[DFT-r2SCAN] MnPt₅Cu₄ (Pmma, No. 51): Mn-3d N(E_F) per eV per Mn atom = 0.20, Pt-5d N(E_F) per eV per Pt atom = 0.59, Cu-3d N(E_F) per eV per Cu atom = 0.25